- Os3As2 in P-3m1, no. 164: WC density of states within about 0.2 eV of the Fermi level 0.709 states/eV per atom
- Cr2GaC in C2/m, no. 12: DFT (PBEsol) (remark: doubtful: it relaxed to a cell whose proportions differ from the given one's by over 8%) net magnetic moment 0.38 μB per atom
- C5Si3 in Cm, no. 8: hybrid DFT (HSE06) calculated band gap 2.07 eV
- SrNb2Si2C in P4/mmm, no. 123: LAK volume 18.4 Å³ per atom